Cleavage on the (210) plane of iridium (Ir) (Fm-3m) (cleaved between atomic layers spaced 0.86 Å apart) was studied in PBEsol on rescaled r²SCAN geometries (remark: not checked against measurements), where its relaxed work of separation (both faces together, in the 1×1 cell) equals 7.10 J/m², its rigid work of separation (both faces together, unrelaxed) equals 7.55 J/m² and its peak traction (in rigid separation, estimated at r2SCAN's peak opening) equals 43.7 GPa.

gaseous CoCl(CO) (name: carbonylchlorocobalt) was studied in G0W0@ωB97X-D3(BJ)//ωB97X-D3(BJ) (remark: not checked against measurements), where its binding energy of occupied level 7 (counted from the highest, with levels of like energy grouped) equals 11.6 eV, its binding energy of occupied level 8 (counted from the highest, with levels of like energy grouped) equals 11.8 eV, its binding energy of occupied level 9 (counted from the highest, with levels of like energy grouped) equals 12.0 eV, its binding energy of occupied level 10 (counted from the highest, with levels of like energy grouped) equals 12.0 eV, its binding energy of occupied level 11 (counted from the highest, with levels of like energy grouped) equals 16.9 eV and its binding energy of occupied level 12 (counted from the highest, with levels of like energy grouped) equals 17.0 eV.

Within ωB97X-D3(BJ), the reaction ZrCl4(g) + SiHCl3(g) → Zr(SiCl3)Cl3(g) + HCl(g) (remark: an atom bridges the metal and another atom in the product) is found to have a Zr-Si distance (new bond in the first product) of 2.64 Å, a Zr-Si Mayer bond order (new bond in the first product) of 0.79 and a Hirshfeld charge on the Zr in the first product of 0.50 e.

Within r²SCAN molecular dynamics, one impact of a neutral 50 eV Ar atom on pristine Cu(111) (normal incidence, impact parameters 1.39 and 1.43 Å to two top-layer Cu atoms, slab at 0 K, depth measured from the topmost host atom, positive inward) (remark: one trajectory, not a mean) is found to have a kinetic energy of the slab (at 0.8 fs) of 0.00 eV, a kinetic energy of the slab (at 5 fs) of 0.00 eV, a kinetic energy of the slab (at 9.2 fs) of 0.00 eV, a kinetic energy of the slab (at 13.4 fs) of 0.01 eV, a kinetic energy of the slab (at 17.8 fs) of 0.13 eV and a kinetic energy of the slab (at 22.7 fs) of 2.72 eV.

the gas-phase dissociation ZrPh(OMe)3⁺ (rearranged) → Zr(OMe)3 + Ph⁺ was studied in ωB97M-V//ωB97X-D3(BJ) (remark: not checked against measurements), where its dissociation energy at 0 K equals 3.97 eV.

The reaction Si-CH3 + CH3OH → Si-OCH3 + CH4 of one molecule with one Si-CH3 bond in organosilicate glass (SiCOH) with one methyl group to three Si (modelled as Si30C10O55H30) (at one 1.83 Å bond picked as typical, with the attacked Si bonded to O at 1.61, O at 1.62, O at 1.64 and C at 1.83 Å, and the leaving C to 3 H and 1 Si at angles of 110°, 111° and 112° to the bond) was studied in PBE0-D3(BJ) on r²SCAN+rVV10 geometries (remark: barely checked against measurements; the glass is a bond-switching model; probably about 0.2 eV too low, to judge by coupled cluster on molecules), where its transition-state energy (relative to the free gas and the empty glass) equals 1.64 eV and its activation barrier (from the molecule's lowest state beside the bond) equals 1.74 eV.

Within rev-vdW-DF2, subsurface interstitial S under the Co/Si-terminated CoSi2(110) surface (1.2 S atoms/nm², most stable site up to 2.15 Å deep) (remark: metastable, as a structure with a displaced host atom lies over 1 eV lower) is found to have a largest displacement of a host atom of 0.60 Å and a strain energy of the host lattice of 1.95 eV.

A Ga atom (bonded to 4 O; 3.77 Å from the defect) at an O vacancy with one H 2.2 Å away (charge -1; as H on metal; the missing O was bonded to 2 Ga and 1 Zn; the metals nearest to the vacant site are Ga at 1.6 Å, Zn at 1.7 Å, Ga at 2.7 Å, Zn at 3.1 Å and Zn at 3.2 Å) in amorphous In-Ga-Zn oxide (In:Ga:Zn = 1:1:2) was studied in LAK on r²SCAN geometries (remark: such values missed their lab check; a learned potential made the glass; metals trap two of the electrons, and in HSE06 such forms are almost never as stable as charge +1; includes a lasting rearrangement of the glass), where its quadrupole coupling C_Q of ⁷¹Ga equals 29.5 MHz.

Within PBEsol at r²SCAN's lattice, the Mg–O complex (MgGa–OP) in 3C-gallium(III) phosphide (defect charge 0, point group C3v) (remark: the cell may be too small) is found to have a bond length Mg-O (at the defect, 64-site cell, one k-point) of 2.091 Å.

An In atom (bonded to 6 O; to 5 O without the defect; 2.68 Å from the defect) at interstitial H (charge -1; as a hydroxyl; nearest metals In at 2.7 Å, In at 2.8 Å, In at 2.8 Å, In at 3.0 Å and In at 3.0 Å) in amorphous multicomponent oxide with In, Ga and Zn cations in a mole ratio of 10:1:1 was studied in LAK on r²SCAN geometries (remark: such values missed their lab check, which had only other elements; a learned potential made the glass; metals trap two of the electrons, and in HSE06 such forms are almost never as stable as charge +1; includes a lasting rearrangement of the glass), where its quadrupole coupling C_Q of ¹¹⁵In equals 229 MHz.

Within BEEF-vdW on rev-vdW-DF2 geometries, an ordered monolayer of the sulfonic acid C12H26O3S (R-SO3H → RSO3* + ½ H2, R = dodecyl) on clean aluminum (111) surface (coverage 4.15 molecules nm⁻², 2 per surface cell) (remark: not checked against measurements) is found to have a work function of the uncoated surface of 4.27 eV.

vanadium in place of an nickel atom in amorphous Ni55W45 (average over sites) was studied in RPBE on r²SCAN geometries (remark: not checked against measurements; a learned potential made the glass; only 1 site gave a value; sites were chosen for an easy hop of the host's atom), where its barrier to hop into a neighbouring Ni vacancy equals 0.13 eV.

interstitial Ru in amorphous MgAl2O4 (charge state 0, averaged over the lowest-energy site in each cell) was studied in r²SCAN (remark: this method missed its lab check; a learned potential made the glass), where its distance from Ru to its nearest atom equals 2.10 Å.

Within r²SCAN on r²SCAN+rVV10 geometries, paired Si_Hf and V_O at the 180° DW on (010) in o-HfO2 (Pca2_1) (wall without tetragonal-mode reversal or polar-layer shift, moving with O kept inside its metal tetrahedron, one q = 0 complex per 53 Å² of wall, located at (0, 0, 0) and (0.25, -0.25, 0.25) in the non-polar parent cell, 3-fold O site) (remark: not checked against measurements) is found to have a barrier for the same area of wall without the defect of 0.282 eV.

Within optB86b-vdW on r²SCAN geometries, Ir at the Si position (IrSi) in pentatitanium trisilicide (Ti5Si3) (P6_3/mcm) (chemical potentials bounded by the elemental phases or spontaneous vacancy formation, competing compounds not considered) (remark: not checked against measurements) is found to have a solution energy (Ti-rich, Ir from bulk Ir) of -1.28 eV and a solution energy (Si-rich, Ir from bulk Ir) of 0.79 eV.

An O atom (neighbours Zn at 1.92 Å (which has 4 O), Zn at 1.94 Å (3 O), Zn at 2.05 Å (4 O), In at 2.14 Å (6 O); 2.52 Å from the defect) at an O vacancy (charge 0; the missing O was bonded to 2 In and 2 Zn; nearest metals Zn at 1.7 Å, In at 1.8 Å, In at 2.1 Å, Zn at 2.9 Å and Zn at 3.5 Å) in amorphous oxide of In and Zn in the atomic ratio 1:2 (spectral broadening 1 eV, measured ZnO peak used as the energy calibration standard) was studied in r²SCAN with a full core hole (remark: such values missed their lab check; a learned potential made the glass; it may ionize in a larger cell), where its onset of the O K-edge absorption (where the cross-section reaches 0.25 Mb) equals 531.92 eV, its centroid of the O K-edge absorption (over 528 to 548 eV) equals 538.79 eV, its peak energy of the O K-edge absorption (1st of 4 peaks) equals 534.0 eV, its peak energy of the O K-edge absorption (2nd of 4 peaks) equals 537.0 eV, its peak energy of the O K-edge absorption (3rd of 4 peaks) equals 539.3 eV and its peak energy of the O K-edge absorption (4th of 4 peaks) equals 546.2 eV.